Simulation summary

With PBEsol, we obtain for MnSi2 (P6422) (on the lattice of VSi2) an electronic density of states near the Fermi level (within about 0.2 eV) of 0.410 states/eV per atom, a spin polarization P close to the Fermi level of 94.93 % and a maximum local spin moment of 1.115 μ_B.